## trigonal Sc3PdCu8 (P3m1)
DFT-r2SCAN results
magnetization M: 0.00 μ_B/atom

## ScW2Al4 (I4/mmm)
DFT-PBEsol results
magnetization M: 0.00 μ_B/atom

## Hf6CN2 (P-31m)
DFT-r2SCAN results
magnetization M: 0.00 μ_B/atom

## rhombohedral Ca3SiO5 (R3m)
DFT-r2SCAN results
magnetization M: 0.00 μ_B/atom

## monoclinic Sn2SiSe6 (C2/c)
r2SCAN+rVV10 results
magnetization M: 0.00 μ_B/atom

## orthorhombic RbScF4 (Pmmn)
r2SCAN+rVV10 results
magnetization M: 0.00 μ_B/atom

## orthorhombic AgPb4 (Ccce)
DFT-r2SCAN results
magnetization M: 0.00 μ_B/atom

## hexagonal Zr6ZnTe2 (P-62m)
DFT-r2SCAN results
magnetization M: 0.00 μ_B/atom

## monoclinic RbPO3 (P21/c)
DFT-r2SCAN results
magnetization M: 0.00 μ_B/atom

## rhombohedral YInSe2 (R-3m)
r2SCAN+rVV10 results
magnetization M: 0.00 μ_B/atom

## Heusler LiAg2Sn
DFT-r2SCAN results
magnetization M: 0.00 μ_B/atom

## tetragonal Zn4BeS5 (I-4)
DFT-HSE06 results
magnetization M: 0.00 μ_B/atom

## monoclinic Ag2CdSnTe3S (Cm)
DFT-HSE06 results
magnetization M: 0.00 μ_B/atom

## rhombohedral LuAuO2 (R-3m)
DFT-r2SCAN results
magnetization M: 0.00 μ_B/atom

## ZB GaAs
DFT-r2SCAN results
magnetization M: 0.00 μ_B/atom

## SrS (Pm-3m)
DFT-r2SCAN results
magnetization M: 0.00 μ_B/atom

## D022-TiGa3
DFT-r2SCAN results
magnetization M: 0.00 μ_B/atom

## cubic Nb6PtGe (Pm-3)
r2SCAN+rVV10 results
remark: the magnetic order is undecided
magnetization M: 0.17 μ_B/atom

## B33 ZrPd
DFT-r2SCAN results
magnetization M: 0.00 μ_B/atom

## Cd4ZnTe5 (I-4)
r2SCAN+rVV10 results
magnetization M: 0.00 μ_B/atom

## monoclinic MnBr4 (C2/c)
r2SCAN+U+rVV10 results
magnetization M: 0.60 μ_B/atom

## monoclinic Cu2C6N5H4Br (Cc)
r2SCAN+rVV10 results
magnetization M: 0.00 μ_B/atom

## monoclinic Sc6GeS3 (C2/m)
DFT-r2SCAN results
magnetization M: 0.00 μ_B/atom

## tetragonal chalcocite (Cu2S)
HSEsol results
magnetization M: 0.00 μ_B/atom